Simulation summary

compound; space group; case; method; remark; result
gas-phase ligand exchange Ir(acac)(CO)2 + AlH3 → IrH(CO)2 + AlH2(acac); -; acac: acetylacetonate; ωB97M-V//ωB97X-D3(BJ); -; "Eckart tunneling factor at the highest transition state (100 °C) 1; Eckart tunneling factor at the highest transition state (200 °C) 1; Eckart tunneling factor at the highest transition state (300 °C) 1; Eckart tunneling factor at the highest transition state (400 °C) 1"
one titanium atom on free-standing monolayer 1H-TaS₂ with one tantalum vacancy; -; as adsorbed, periodic sheet model with 47 atoms; rev-vdW-DF2; -; work function (on the atom's side) 6.12 eV
c-indium(III) oxide; -; Zn(In) defect, charge 0, spin 1/2, on the In site with 6 O at a mean 2.19 Å, about C2 symmetry, nucleus: In with 6 O at 2.17 to 2.22 Å, 2.22 Å from the atom with the most spin, mean of 2 alike; HSE06; a lower, rearranged state exists; "quadrupole coupling eQVzz/h of ¹¹⁵In 153 MHz; field-gradient asymmetry η 0.29; net spin on the atom (in its Voronoi cell) -0.004 electrons; net s spin on the atom (in its PAW sphere) -0.003 electrons; net p spin on the atom (in its PAW sphere) -0.003 electrons"
gallium nitride; F-43m; 1/2[1-10](111) slip, glide set; r²SCAN; -; slip vector length 3.181 Å